Calculated properties

At the r²SCAN level, an ordered substitutional alloy with Pb occupying 1/16 of the Si sites in silicon (Si) in Fd-3m, No. 227 (charge-neutral Si15Pb cell with F-43m symmetry, sheared on the (111) plane in the [11-2] direction, remaining stresses relaxed to zero) (remark: not checked against measurements; earlier instabilities weren't tested) shows an ideal shear strength (first maximum of the true stress) of 7.62 GPa, an engineering shear strain γ at the ideal shear strength of 31.5 % and a relative change in ideal shear strength τ_max vs. the pure host of -19.4 %.
According to r²SCAN, AlN in P63mc (wurtzite structure, in shear on (11-20) along [0001], other stresses relaxed) (remark: this method missed its lab check; in r2SCAN an instability sets in before the peak) has an ideal shear strength (first maximum of the true stress) of 28.7 GPa and a τ_ideal/G of 0.231.